DFT results

1. AuCdPb in #216: r2SCAN formation energy -0.1 eV/atom